Compound & System & Functional & Remark & Initial-state chemical shift of the O 1s binding energy from its mean in the defect-free film [eV] & Initial-state chemical shift of the O 1s XPS binding energy from the same atom's defect-free value [eV] \\
\hline
amorphous In-Zn mixed oxide with a molar In-to-Zn ratio of 1:2 & O atom (bonded to 2 In and 2 Zn; 3.41 Å from the defect) at interstitial H (charge +1; as a hydroxyl; nearest metals Zn at 2.5 Å, Zn at 2.5 Å, Zn at 2.7 Å, Zn at 2.7 Å and In at 2.8 Å) & r²SCAN & not checked against measurements; a learned potential made the glass; without the cell's charged background, about 0.2 eV higher per unit of positive charge; with the core hole its sign may differ & -0.01 & 0.01 \\
amorphous In-Ga-Zn oxide (In:Ga:Zn = 2:3:1) & O atom (bonded to 1 In and 2 Ga; 3.55 Å from the defect) at interstitial H (charge -1; as H on metal; nearest metals Ga at 1.7 Å, In at 2.2 Å, Ga at 2.8 Å, Zn at 2.9 Å and In at 3.0 Å) & r²SCAN & not checked against measurements; a learned potential made the glass; usually not the lowest form at this charge; includes a lasting rearrangement of the glass; without the cell's charged background, about 0.2 eV higher per unit of positive charge; with the core hole its sign may differ & -0.23 & -0.21 \\
amorphous InGaZnO_x (In/Ga/Zn molar ratio 1/2/1) & O atom (bonded to 2 Ga and 1 Zn; to 1 In, 2 Ga and 1 Zn without the defect; 2.36 Å from the defect) at an O vacancy (charge +2; the missing O was bonded to 2 Ga and 1 Zn; nearest metals Ga at 1.9 Å, Zn at 2.3 Å, Ga at 2.6 Å, Zn at 3.2 Å and Zn at 3.2 Å) & r²SCAN & not checked against measurements; a learned potential made the glass; without the cell's charged background, about 0.2 eV higher per unit of positive charge; with the core hole its sign may differ & 0.36 & 0.22 \\
amorphous In-Ga mixed oxide with a molar In-to-Ga ratio of 2:1 & O atom (bonded to 3 In and 1 Ga; 3.03 Å from the defect) at interstitial H (charge -1; as a hydroxyl; nearest metals In at 2.5 Å, Ga at 2.6 Å, In at 2.6 Å, In at 2.7 Å and In at 3.3 Å) & r²SCAN & not checked against measurements; a learned potential made the glass; metals trap two of the electrons, and in HSE06 such forms are almost never as stable as charge +1; without the cell's charged background, about 0.2 eV higher per unit of positive charge; with the core hole its sign may differ & 0.08 & 0.03 \\
amorphous Ga-Zn mixed oxide with a molar Ga-to-Zn ratio of 5:1 & O atom (bonded to 2 Ga and 1 Zn; 3.13 Å from the defect) at an O vacancy holding two H (charge +2; as one H on metal and a hydroxyl; the missing O was bonded to 3 Ga; nearest metals Ga at 1.6 Å, Ga at 2.6 Å, Ga at 3.0 Å, Ga at 3.3 Å and Ga at 3.3 Å) & r²SCAN & not checked against measurements; a learned potential made the glass; without the cell's charged background, about 0.2 eV higher per unit of positive charge; with the core hole its sign may differ & -0.02 & 0.00 \\